Computed values

H atom transfer from adsorbed SiH2F2 to the Si-terminated TaSi2(10-12) surface, leaving SiHF2*
functional: harmonic transition-state theory on RPBE//rev-vdW-DF2
log10 of the forward rate constant in s⁻¹ at 200 °C: 12.6
log10 of the forward rate constant in s⁻¹ at 300 °C: 12.7
log10 of the forward rate constant in s⁻¹ at 400 °C: 12.8
log10 of the reverse rate coefficient in s⁻¹ per surface site at 300 °C, for unit coverages of the reacting species: 10.7
log10 of the probability of reaction per surface impingement from the gas at 300 °C: -3.5

GaN, Cu_Ga center, minimum-energy configuration at every charge state
functional: r2SCAN
remark: not checked against measurements
trap level Et − Ev (+/0): 0.23 eV
rate of change with pressure of ET − EV for the (+1/0) level: -1 meV/GPa
pressure coefficient of the energy separation from the (+1/0) level up to the CBM: 36 meV/GPa

[WO(OH)(H2O)4]²⁺(aq) ⇌ [WO(OH)2(H2O)3]⁺(aq) + H⁺(aq)
functional: LC-ωPBE-D3(BJ)/SMD//B3LYP-D4 with no outer waters and a literature proton hydration energy
remark: the same calculation in ωB97M-V/SMD missed its lab check; the method's mean absolute error on like measurements is 4.1 log units
acid dissociation exponent at 25 °C: -5.4

amorphous oxide with a metal composition of In:Ga:Zn = 3:2:1, O atom (bonded to 1 In and 2 Ga; to 2 In and 2 Ga without the defect; 3.69 Å from the defect) at an O vacancy (charge 0; the missing O was bonded to 2 In and 1 Ga; nearest metals In at 1.7 Å, In at 1.8 Å, Ga at 2.4 Å, In at 3.0 Å and Ga at 3.4 Å)
functional: HSE06 on r2SCAN geometries
remark: such values missed their lab check; a learned potential made the glass
¹⁷O NMR quadrupolar coupling parameter C_Q: 4.80 MHz

reaction CHC* → CH* + C* on Al/Sc-terminated Al3Sc(111) precovered with 13.8 Al per nm², slab cell with a surface area of 1.16 nm²
functional: rev-vdW-DF2
remark: this method missed its lab check on clean surfaces' barriers; the barrier may be too high, as the path starts above the reactants' lowest state
reaction barrier measured from the adsorbed reactant: 0.92 eV
transition-state energy relative to the separately adsorbed products: 1.83 eV
coverage-induced shift of the transition-state energy from its clean-surface value, both relative to the gas phase: -0.29 eV

a-SiO2 with a surface OH coverage of 4.1 per nm², reaction SiMe(NMe2)3 → SiC7H21N3(H)* (in which the surface's O-H bond parts, with what it took from the surface in brackets; SiMe(NMe2)3 = tris(dimethylamino)(methyl)silane), lateral cell area 1.45 nm², under 10 Pa of gas
functional: transition-state theory on optB88-vdW//r2SCAN+rVV10
remark: r2SCAN+rVV10 missed its lab check on sticking probabilities; one patch of a glass that a learned potential made; the adsorbed and transition states count from slightly different forms of the surface; the product can fall back, so it assumes a further step that takes 1 s; the reference surface relaxed to a lower form; the slab has a lower form
log10(net TOF / s⁻¹) at 150 °C, without competing reactions: 3.4
log10(net TOF / s⁻¹) at 250 °C, without competing reactions: 0.1
log10(net TOF / s⁻¹) at 350 °C, without competing reactions: -2.4
log10(net TOF / s⁻¹) at 450 °C, without competing reactions: -4.2

an As dangling bond (backed by one Al, one Ga and one In) near the interface of Al2O3 on As-terminated In0.5Ga0.5As(001), 1.0 Å into the In0.5Ga0.5As from interface 2, the lower As-terminated (001) face of In0.5Ga0.5As against Al2O3, total charge 0, reaction: As-H + HF → As-F + H2
functional: HISS
remark: one path at one site in one model; an end point may not be fully relaxed; more than one step, with one saddle converged; not checked against measurements
reverse activation energy: 0.08 eV

Si-O bond-breaking step in wet etching of low-k OSG (modeled by the Si(CH3)2(OH)-OSiH3 cluster) by aqueous F⁻, extra explicit waters: 3, etchant: 1 M, mechanism: associative
functional: ωB97M-V/C-PCM//B3LYP-D4
remark: this method missed its lab check
Gibbs free energy barrier at 25 °C (largest rise from the reactants or any preceding minimum): 73.6 kJ mol⁻¹
log10 of the per-bond transition state theory rate in s⁻¹ at 25 °C in 1 M etchant: -0.1

splitting of a free InF(OH)2 molecule into neutral In(OH)2 and F fragments
functional: CCSD(T)//ωB97X-D3(BJ)
remark: not checked against measurements
dissociation energy at 0 K: 4.66 eV

gaseous MoH4⁻, quartet, anion of: molybdenum tetrahydride
functional: B2GP-PLYP-D3(BJ)//ωB97X-D3(BJ)
electronic energy of the S = 1/2 state relative to the S = 3/2 state: 0.41 eV

an adlayer of CN on Si-terminated tetragonal WSi2(112), 1.24 nm² cell
functional: optB88-vdW//rev-vdW-DF2
remark: not checked against measurements
E_f/adsorbate (mean) at 0.8 per nm², gas references CH4, NH3 and H2: 2.11 eV
E_f/adsorbate (mean) at 3.2 per nm², gas references CH4, NH3 and H2: 2.28 eV

isolated W adatom at a close-packed step of the W(110) surface
functional: transition-state theory on RPBE with r2SCAN+rVV10's prefactor
remark: the same calculation in r2SCAN+rVV10 missed its lab check on barriers
single-path hop rate of a step-attached adatom along the step foot at 25 °C: 0.011 s⁻¹
single-path hop rate of a step-attached adatom along the step foot at 100 °C: 8.1 s⁻¹
single-path hop rate of a step-attached adatom along the step foot at 250 °C: 16000 s⁻¹
single-path hop rate of a step-attached adatom along the step foot at 400 °C: 1e+06 s⁻¹

wurtzite ZnO (space group P63mc), Zr on Zn's site, charge +2
functional: HSE06
Zr–O distance to the 3 nearest O neighbors: 1.97 Å
longitudinal force constant ΦL(Zr–O) for the 3 O atoms nearest to Zr: 16.0 eV/Å²
separation between zirconium and its 4th closest neighboring oxygen atom: 1.99 Å
bond-stretching force constant k between Zr and its 4th closest O atom: 14.8 eV/Å²

P21/c HfO2 with 6.25% of the cations replaced by In and 6.25% by Ta, zero external stress, random alloy modelled by one Hf28In2Ta2O64 SQS
functional: r2SCAN+rVV10
remark: not checked against measurements
calculated band-gap energy (counting any defect levels): 4.12 eV

Cu (space group Fm-3m, cubic), exchange of a solute Nb atom with a neighboring Cu vacancy, jump vector (0, 0.5, 0.5) in fractional coordinates, jump length 2.53 Å
functional: r2SCAN + a wind-force scattering model
remark: this method missed its lab check; may depend on the cell's size
electromigration wind-force coefficient K, Z*_wind × ρ, with j parallel to the jump vector (negative = force in the direction of electron flow): -661 micro-ohm cm

gaseous MoCp2Me⁻, anion of: bis(cyclopentadienyl)(methyl)molybdenum
functional: ωB97M-V//ωB97X-D3(BJ)
ground-state 2S + 1 value: 1

dissociative splitting of B2(ads) to 2 B(ads) over Al-terminated Al3Ti (110)
functional: harmonic transition-state theory on rev-vdW-DF2
remark: this method missed its lab check on barriers; the saddle has no imaginary mode on a rigid slab; a lower path, on which other bonds change too, may exist
log10 of the forward rate constant in s⁻¹ at 200 °C: -10.3
log10 of the forward rate constant in s⁻¹ at 300 °C: -6.1
log10 of the forward rate constant in s⁻¹ at 400 °C: -3.2

pristine Mo(110), reaction Hf(NMe2)4 → Hf(NMe2)3* + NMe2* (Hf(NMe2)4 = tetrakis(dimethylamido)hafnium) at a full inhibitor layer of trimethoxy(propyl)silane (bound by Si(nPr)(OMe)3 → SiC5H13O2* + CH2O* + ½ H2; 2.0 per nm²), lateral cell area 1.54 nm², under 10 Pa of gas
functional: transition-state theory on rev-vdW-DF2//r2SCAN+rVV10
remark: not checked against measurements; an unconfirmed saddle; the inhibitors move aside, over an unknown barrier; the product can fall back, so it assumes a further step that takes 1 s; with estimated vibrations
log10(net TOF / s⁻¹) at 150 °C, without competing reactions: -19.0
log10(net TOF / s⁻¹) at 250 °C, without competing reactions: -18.9
log10(net TOF / s⁻¹) at 350 °C, without competing reactions: -18.9

fcc Rh Σ5 (001) twist grain boundary containing W, one solute per 0.72 nm² of boundary area
functional: RPBE
remark: the same calculation in r2SCAN missed its lab check
min E_seg vs. substitutional solute in bulk Rh (E_seg < 0: segregation favored): -0.16 eV

amorphous Ga-Zn-O with Ga:Zn = 1:1, Ga atom (neighbours O at 1.80, 1.83, 1.85 and 1.86 Å; nearest metal Zn at 2.89 Å), sample 1, generated by quenching, no defect introduced
functional: LAK ΔSCF on r2SCAN geometries
remark: not checked against measurements; a learned potential made the glass
Ga 2p BE shift vs. mean Ga BE of the defect-free film: -0.40 eV

gas-phase reaction SiF3Cl → SiF2Cl + F
functional: PBE0-D3(BJ)
bond dissociation enthalpy at 298 K: 642.5 kJ mol⁻¹
entropy of reaction at 298 K and 1 bar: 156 J/(mol K)

LaNi2Si (space group R-3m, rhombohedral)
functional: r2SCAN
remark: not checked against measurements
e-ph coupling constant: 0.359
a-axis transport EPC constant: 0.343
transport electron-phonon coupling constant λtr along c: 0.426
ωln (log-averaged phonon frequency): 14.3 meV

aqueous oxidation of the Si-H bond of Si(AsH2)(SiH3)(OH)-H (a cluster model of silicon with arsenic) by peracetic acid, microsolvated by 3 additional H2O, etchant at 1 M, multistep oxidative route, not the lowest identified
functional: ωB97M-V/C-PCM//B3LYP-D4
remark: this method missed its lab check
Gibbs free energy barrier at 25 °C (largest rise from the reactants or any preceding minimum): 123.1 kJ mol⁻¹

gas-phase reaction MoOF4 + NH3 → MoOF3(NH2) + HF
functional: r2SCAN-D4//PBE0-D3(BJ)
remark: not checked against measurements
reaction enthalpy at 298 K: 58.3 kJ mol⁻¹

gas-phase reaction SeCl(NEt2) → SeCl + NEt2
functional: a collision-limit estimate on CCSD(T)//PBE0-D3(BJ)
remark: not checked against measurements
upper-limit estimate of log10(k∞ / s⁻¹) at T = 200 °C: -6.9
upper-limit estimate of log10(k∞ / s⁻¹) at T = 300 °C: -2.4
upper-limit estimate of log10(k∞ / s⁻¹) at T = 400 °C: 0.8

gas-phase dissociative ionization e⁻ + ZnCl2(NHMe2) → ZnCl(NHMe2) + Cl⁺ + 2 e⁻
functional: r2SCAN-D4//ωB97X-D3(BJ)
remark: not checked against measurements
thermochemical threshold Eth(0 K): 17.66 eV

amorphous oxide with a metal composition of In:Ga:Zn = 1:2:1, O atom (bonded to 1 In, 2 Ga and 1 Zn; 3.32 Å from the defect) at interstitial H (charge -1; as a hydroxyl; nearest metals Ga at 2.5 Å, Ga at 2.6 Å, Ga at 2.6 Å, Ga at 2.6 Å and In at 2.6 Å)
functional: HSE06 on r2SCAN geometries
remark: such values missed their lab check; a learned potential made the glass; metals trap two of the electrons, and in HSE06 such forms are almost never as stable as charge +1
¹⁷O NMR quadrupolar coupling parameter C_Q: 2.16 MHz

amorphous oxide with a metal composition of In:Ga:Zn = 4:1:1, O atom (bonded to 2 In and 2 Ga; 3.63 Å from the defect) at interstitial H (charge +1; as a hydroxyl; nearest metals Zn at 2.2 Å, Zn at 2.3 Å, In at 2.7 Å, In at 2.7 Å and In at 2.8 Å)
functional: HSE06 on r2SCAN geometries
remark: such values missed their lab check; a learned potential made the glass; includes a lasting rearrangement of the glass
¹⁷O NMR quadrupolar coupling parameter C_Q: 3.98 MHz

gaseous FeF(CO)2⁻, triplet, anion of: dicarbonylfluoroiron
functional: PBE0-D3(BJ)//ωB97X-D3(BJ)
remark: the singlet is spin-contaminated, so the true gap may differ much
singlet–triplet electronic energy gap (ES − ET): 0.54 eV

zinc-blende GeSi (space group F-43m), Mg on Si's site
functional: r2SCAN
Bader charge on Mg for defect charge state q = -1: 1.52 e
Bader charge on Mg for defect charge state q = -2: 1.54 e

monoclinic HfO2(-111) hydroxylated with 2.3 terminal OH, 2.3 bridging OH and 2.3 H2O per nm², etch step *Hf + *OH + HI(g) → *Hf-I + H2O(g) (HI turning OH into H2O), 1.31 nm² slab cell
functional: ωB97M-V//r2SCAN+rVV10
remark: not checked against measurements
net reaction energy including product desorption, relative to the separated reactants: -0.57 eV
ΔE from separated reactants to adsorbed products, prior to desorption: -1.70 eV
desorption energy of the product molecule: 1.12 eV

SiO2/Si(110), Si vacancy (charge -2; 6.7 Å into the Si from the interface; nearest its centre are Si at 1.2 Å, Si at 2.1 Å and Si at 2.1 Å) in a stack
functional: PBEsol on HSE06 geometries
remark: atoms' shifts narrowly missed their lab check; one small model of the interface
change in Si 2p binding energy on introducing the defect (initial-state model, 2-atom average at 3.6 Å from the defect centre): -0.37 eV
change in Si 2p binding energy on introducing the defect (initial-state model, 2-atom average at 3.8 Å from the defect centre): -0.66 eV
change in Si 2p binding energy on introducing the defect (initial-state model, 4-atom average at 3.9 Å from the defect centre): -0.64 eV
defect-induced initial-state Si 2p CLS of a single atom at 4.3 Å from the centre of the defect: -0.51 eV